Calculated properties

Pb3C2Ge (P3m1); DFT (PBEsol); density of states within about 0.2 eV of the Fermi level 0.235 states/eV per atom
titanium silicide TiSi, slab model of the (010) surface, thickness ~12 Å, V replacing the outermost Ti atoms; PW91; density of states within about 0.2 eV of the Fermi level 0.804 states/eV per atom
tantalum titanium silicide TaTiSi2, slab model of the (100) surface, approximately 10 Å thick, indexed in the ordered unit cell, with W on the outermost Ti sites; DFT (PBE) (remark: doubtful); density of states within about 0.2 eV of the Fermi level 0.685 states/eV per atom
LiTi2O4 (Imm2); r2SCAN+D3(BJ); density of states within about 0.2 eV of the Fermi level 0.203 states/eV per atom
ruthenium iridium oxide RuIrO4 (#65); DFT (LDA); density of states within about 0.2 eV of the Fermi level 0.461 states/eV per atom
Co-Pd compound Co2Pd, slab model of the (001) surface, thickness ≈ 12 Å, indexed as {110} in the underlying cubic cell, Mn substituted for the outermost Co; DFT (PBE); density of states within about 0.2 eV of the Fermi level 0.897 states/eV per atom; spin polarisation near the Fermi level -68.42 %; largest spin moment on one atom 3.838 μB
ruthenium nickel germanide RuNiGe2 (#4), (100) surface plane, 4.7 Å slab; DFT (PBEsol); density of states within about 0.2 eV of the Fermi level 0.426 states/eV per atom
Co-Ni-Al compound CoNiAl5 (#8), (010) surface plane, 5.6 Å slab; DFT (PBEsol); density of states within about 0.2 eV of the Fermi level 0.621 states/eV per atom